Calculated properties

Formula, Case, Theory, Remark, C_Q(⁷³Ge) [MHz], Integrated spin magnetization in the atom's Voronoi volume [electrons]
argutite (GeO₂), "arsenic–arsenic defect pair (As_{Ge}–As_{Ge}), charge +1, spin 1/2, about C2v symmetry, nucleus: Ge with 6 O at 1.86 to 1.91 Å, 3.44 Å from the atom with the most spin, mean of 2 alike", r²SCAN on HSE06 geometries, this charge is never the stable one, 16.4, 0.006